DFT results

[r2SCAN+U] MnAs2O7 (P-1): ρ = 3.98 g/cm^3, formation energy ΔE_cp relative to the most competing phases = 2 meV per atom
[r2SCAN+rVV10] palladium chloride (C2/m): ρ = 4.34 g/cm^3, cohesive energy E_c = 3.03 eV per atom; vs measured: PdCl2 (phase not stated): density = 4.08 g/cm³ (291 K), cohesive energy = 2.83 eV per atom (heats of formation)
[r²SCAN] KScSiO4 (I-4): ρ = 2.38 g/cm^3, formation energy ΔE_cp relative to the most competing phases = 123 meV per atom, cohesive energy E_c = 6.03 eV per atom
[r²SCAN] PdPbSn (Cmce), no spin: ρ = 10.31 g/cm^3, cohesive energy E_c = 3.67 eV per atom, total density of states (TDOS) at E_F = 0.38 per eV per atom
[r²SCAN] ThIrPd (I4/mmm): ρ = 14.24 g/cm^3, cohesive energy E_c = 6.53 eV per atom, total density of states (TDOS) at E_F = 0.528 per eV per atom
[r2SCAN+rVV10] SrAl2Se4 (Cccm): ρ = 4.09 g/cm^3, formation energy ΔE_cp relative to the most competing phases = -74 meV per atom, cohesive energy E_c = 4.36 eV per atom
[r²SCAN] SrCaCo4As4 (P4/mmm): ρ = 6.41 g/cm^3, formation energy ΔE_cp relative to the most competing phases = 2 meV per atom, cohesive energy E_c = 4.03 eV per atom, total density of states (TDOS) at E_F = 0.48 per eV per atom
[r²SCAN] Li2SrAs2 (I4/mmm): ρ = 4.07 g/cm^3, formation energy ΔE_cp relative to the most competing phases = -15 meV per atom, cohesive energy E_c = 3.13 eV per atom
[r2SCAN+U] Rb2CuScF6 (I4/mmm), no spin: ρ = 4.23 g/cm^3
[r2SCAN+rVV10] NaCoSeCl (P4/nmm): ρ = 3.91 g/cm^3, formation energy ΔE_cp relative to the most competing phases = 110 meV per atom, cohesive energy E_c = 3.65 eV per atom, total density of states (TDOS) at E_F = 0.40 per eV per atom
[r2SCAN+U] Li3Ti3Cl14 (P1): ρ = 2.17 g/cm^3, formation energy ΔE_cp relative to the most competing phases = 21 meV per atom
[r2SCAN+U] Na2NiF5 (C2/c): ρ = 3.30 g/cm^3